First-principles data

We ran r²SCAN on Sr24V15O60(AsO4) [#160] and found that its E_form is -3.09 eV/atom.